{"formula": "VAu₇", "sg": "I4/mmm, tetragonal", "xc": "DFT-PBEsol", "volume [Å³ per atom]": 16.7}